Ca5Pd4Ag [P4/mmm], (110) surface, 7.4 Å film by r2SCAN+SOC → computed Eg 0.0 eV
tetragonal CaNbIr2Al [I-4m2] by r2SCAN+rVV10 → average DOS within approximately ±0.2 eV of the Fermi level 0.763 states/eV per atom
gamma-InSe, iron replacing selenium (site 1 of 2), site fraction 1/14 by DFT-LDA (remark: doubtful: it includes the strain energy of another functional's geometry) → ΔE_sub 4.2 eV
tetragonal MgBeSe2 (110) surface [I-42d], t_film = 10.0 Å by GGA-PBEsol → specific surface energy 0.5 J/m^2
LaTi2FeO6 [R3], neutral Fe vacancy, 40-atom cell by GGA-PBEsol → average DOS within approximately ±0.4 eV of the Fermi level 0.457 states/eV per atom, near-EF spin polarization -65.58 %, M_tot per cell 10.13 μ_B, maximum site-projected spin moment 3.482 μ_B
triclinic Mn2CuAs2O8 (001) surface [P-1], t_film = 6.2 Å by GGA-PBEsol → total magnetic moment per atom 0.7 μB/atom
monoclinic Cu2In2SeS3 [C2] by PBE0-1/3 → computed Eg 2.6 eV [experiment: CuInS1.5Se0.5 (alloy, I-42d): band gap = 1.3 eV (film, spray pyrolysis)]
tetragonal UMn4P2 [P4_2/mnm] by DFT-LDA → mean atomic volume 12 Å³ per atom
trigonal InSiS3 [P-31m], isolated sheet, 1L by rev-vdW-DF2 → E_vac − E_CBM 4.7 eV
HfTi2Sb, film, in (001) orientation,, ~8 Å thick, indexed on the ordered crystal's axes, outermost Ti replaced by Ta by HISS → WF 4.4 eV
tetragonal WPd2 [I4/mmm] by GGA-PBEsol → elastic stiffness coefficient c33 353.9 GPa, elastic stiffness coefficient c44 125.8 GPa, Poisson's ratio νH in the Hill approximation 0.312
rhombohedral AgCl (11-20) surface [R3m], t_film = 8.4 Å by WC (remark: doubtful: it includes the strain energy of another functional's geometry) → specific surface energy 0.1 J/m^2
Mo3Cr [P4/mmm], Nb substituting for Mo (14-fold site), 1 in 24 by PET-OMat-S (machine-learned potential) → ΔE_sub -0.2 eV
orthorhombic YPt2Si [Pnma], aluminum replacing silicon, site fraction 1/8 by HSE → average DOS within approximately ±0.4 eV of the Fermi level 0.285 states/eV per atom
orthorhombic VIr2Al8 (001) surface [Immm], t_film = 11.1 Å by HISS+SOC (remark: doubtful: it includes the strain energy of another functional's geometry) → specific surface energy 2.4 J/m^2
MgZrPd2 [P4/mmm], (110) surface, 6.8 Å film by GGA-PBEsol → WF 4.0 eV